Simulation summary

According to DFT (LDA), Ta (Im-3m) has an electronic density of states near the Fermi level (within about 0.4 eV) of 1.296 states/eV per atom.